Calculated properties

H_O (one H on an O site) in amorphous Ga-Sn-Zn oxide with Ga:Sn:Zn = 1:2:4, charge: +1, H–Sn bond: 1.81 Å, H–Zn bond: 1.86 Å, nearest O to H: 2.57 Å
functional: r²SCAN
remark: a learned potential made the glass; this method's wavenumbers just missed their lab check
highest harmonic wavenumber of H: 1555 cm-1
Bader charge of H: -0.45 e

O vacancy holding one H in amorphous In-Nb oxide (In:Nb = 5:1), charge state -1, H bonded to two In atoms (1.73 and 2.40 Å), closest O 2.28 Å away from H
functional: r²SCAN
remark: a learned potential made the glass; this method's wavenumbers just missed their lab check
highest harmonic wavenumber of H: 1805 cm-1
Bader charge of H: -0.40 e